{"compound": "Ba2LaRh", "space_group": "P4/nmm", "system": "(101) surface plane, 12.0 Å slab", "method": "PBEsol", "surface energy [J/m2]": 0.62}
{"compound": "orthorhombic perovskite SrSnO3", "space_group": "Pnma", "system": "(001) surface plane, 8.6 Å slab", "method": "HSE12s", "remark": "doubtful: it includes the strain energy of another functional's geometry", "surface energy [J/m2]": 1.36}
{"compound": "scrutinyite (PbO2)", "system": "(010) surface plane, 14.8 Å slab", "method": "PBEsol", "surface energy [J/m2]": 0.98}
{"compound": "WAlO4", "space_group": "C2/m", "system": "(110) surface, 4.8 Å film", "method": "MACE-MPA-0 (machine-learned potential)", "remark": "doubtful", "surface energy [J/m2]": 1.04}
{"compound": "Au2Cu13", "space_group": "P-1", "system": "(100) surface plane, 10.7 Å slab", "method": "r2SCAN", "surface energy [J/m2]": 1.73}
{"compound": "ZnWO4", "space_group": "P21/c", "system": "(010) surface, 11.7 Å film", "method": "HSE06", "surface energy [J/m2]": 0.09}
{"compound": "Ga2SiSe", "space_group": "I-42d", "system": "(110) surface plane, 10.0 Å slab", "method": "r2SCAN", "surface energy [J/m2]": 0.73}
{"compound": "Zr3NiCu2Al3", "space_group": "P-62m", "system": "(10-10) surface plane, 22.5 Å slab", "method": "BEEF-vdW", "remark": "doubtful: it includes the strain energy of another functional's geometry", "surface energy [J/m2]": 2.04}